DFT results

## unsupported ultrathin film of alpha-phase Al2O3 (corundum, R-3c) consisting of 8 cation layers parallel to (01-12), 4.8 × 4.8 × 13.0 Å cell setting, surface peroxide formed by adding 1 O per face per 24 Å² cell
r²SCAN+rVV10 results
remark: not checked against measurements
mean bond length of peroxide O bound to 3 cations (at the surface): 1.92 Å
mean Bader charge of peroxide O bound to 3 cations (at the surface): -1.06 e

## a free-standing (110) film of 8 cation layers cut from polar orthorhombic (Pca21) HfO2, polar axis c, with 3 × (O added as a peroxide) on each face per 36 Å² cell
r²SCAN+rVV10 results
remark: not checked against measurements
mean bond length of peroxide O bound to 3 cations (at the face with the higher vacuum level): 2.14 Å
mean Bader charge of peroxide O bound to 3 cations (at the face with the higher vacuum level): -0.78 e